Simulation summary

crystal & symmetry & system & functional & remark & result \\
\hline
CaRuPtSi2 & No. 119 & - & LDA & - & E_form -0.91 eV/atom \\
Ta4IrCu3 & No. 47 & - & SG4 & - & average DOS within approximately ±0.2 eV of the Fermi level 0.744 states/eV per atom \\
MgCdZn5O7 & No. 160 & at p = 5 GPa & PBEsol & - & mean atomic volume 12.0 Å³ per atom \\
W5Mn & No. 65 & - & HSE06 & - & magnetization M 0.39 Bohr magnetons per atom \\
In4BAs4Sb & No. 160 & - & vdW-DF-C09 & - & calculated band gap Eg 0.00 eV \\
NaLiGe2Cl6 & R3 & - & PBEsol & - & Hill shear modulus 5.16 GPa; Hill-averaged Young's modulus 13.00 GPa; c11 17.48 GPa; c12 8.98 GPa; c13 4.71 GPa; c33 12.27 GPa \\
ordered SrSn0.75Si0.25 & No. 25 & -3% uniaxial deformation along [001] & r²SCAN & - & mean atomic volume 32.6 Å³ per atom \\
K2BiSbO4 & No. 5 & - & HSE06 & - & calculated min. direct gap 2.687 eV; hole conductivity effective mass (directional harmonic mean) 1.520 m0 \\
ZrRuFeSn & No. 216 & - & PBEsol+DMFT & - & largest long-lived d-shell local moment in the paramagnetic state 0.166 μ_B; largest instantaneous d-electron local moment 1.722 μ_B; quasiparticle mass enhancement 1.469 \\
Ti2PdNiSi4 & Pm & -1.2% uniaxial strain along [010] & BEEF-vdW & - & calculated band gap Eg 0.00 eV \\
Cu2TeI6 & No. 148 & - & HSE06+D3 & - & calculated band gap Eg 2.10 eV \\
TiNiCo2 & No. 123 & at p = 5 GPa & rMS-RPBEl & - & magnetization M 0.45 Bohr magnetons per atom \\
V3PbC & No. 63 & - & PBEsol & - & mean atomic volume 14.0 Å³ per atom \\
Sn2PbCdTe4 & Cmmm & - & PBEsol & - & calculated band gap Eg 0.00 eV \\
SnSTe & No. 10 & - & r²SCAN+rVV10 & - & average DOS within approximately ±0.2 eV of the Fermi level 0.155 states/eV per atom; Hill shear modulus 14.49 GPa; Hill-averaged Young's modulus 37.38 GPa; polycrystalline Poisson's ratio ν (Hill average) 0.290 \\
SrMg2Sb2O8 & No. 147 & lattice parameters set to SrMg2P2O8 values & AM05 & doubtful & hole conductivity effective mass (directional harmonic mean) 5.700 m0 \\
Pr2Fe2O3Se2 & I4/mmm & +1.5% biaxial strain in the (001) plane & v2-sregTM & doubtful: the run may have ended in a false, metastable or unconverged electronic or spin state & average DOS within approximately ±0.2 eV of the Fermi level 1.268 states/eV per atom; DOS spin polarization near EF 87.45 %; largest atomic spin magnetic moment 3.240 μ_B \\
BaLu2PdO5 & No. 127 & - & HSE06 & - & E_form -2.81 eV/atom \\
ordered Ba0.5Ca0.5AgAs & No. 164 & +1.5% [11-20] uniaxial strain, lateral dimensions fixed & GW (G₀W₀@HSE06) & - & calculated min. direct gap 0.402 eV \\
Re3VS6Se2 & No. 156 & - & rVV10 & - & average DOS within approximately ±0.4 eV of the Fermi level 0.770 states/eV per atom; DOS spin polarization near EF 3.09 %; largest atomic spin magnetic moment 0.670 μ_B \\
C6Al2Cl10N2S4 & No. 2 & -1% uniaxial deformation along [001] & LDA & - & calculated min. direct gap 0.826 eV \\
ordered In0.2Ga0.8P0.4As0.6 & No. 44 & - & r²SCAN & - & E_form -0.44 eV/atom \\
KTlCdSnTe4 & No. 23 & - & PBEsol & - & bulk modulus K 23 GPa \\
AgPd2Zn & No. 123 & initial structure: P4/mmm & optB88-vdW & - & average DOS within approximately ±0.2 eV of the Fermi level 0.250 states/eV per atom; Hill shear modulus 40.02 GPa; Hill-averaged Young's modulus 108.9 GPa; energy relative to the Fm-3m phase -51.68 meV/atom; polycrystalline Poisson's ratio ν (Hill average) 0.361; vL (polycrystal) 4.231 km s⁻¹ \\